We ran HSE06 with spin-orbit coupling on tetragonal Li₄WO₅ (space group I4) and found that its valley splitting of the valence edge in HSE06 is 4 meV and its excess of the least direct gap over the band gap with spin-orbit coupling in HSE06 is 0.05 eV.
We ran HSE06 with spin-orbit coupling on Cs3Sb7 (space group Cm) and found that its valley splitting of the valence edge in HSE06 is 0.000 meV and its excess of the least direct gap over the band gap with spin-orbit coupling in HSE06 is 0.18 eV.
We ran HSE06 with spin-orbit coupling on tetragonal MgZnS₂ (space group I4̄2d) and found that its valley splitting of the valence edge in HSE06 is 0.000 meV and its excess of the least direct gap over the band gap with spin-orbit coupling in HSE06 is 0.00 eV.
When trigonal BaCa₂As₂ (space group P3̄m1) is calculated with HSE06 with spin-orbit coupling, the valley splitting of the valence edge in HSE06 is 0.000 meV and the excess of the least direct gap over the band gap with spin-orbit coupling in HSE06 is 0.20 eV.